Computed values

Compound, Symmetry, Case, Method, Remark, Sole stable charge state [e]
rhombohedral Bi2Se3, R-3m, B on Bi's site, DD-RSH-CAM, a further charge may be stable; this method missed its lab check, 0.00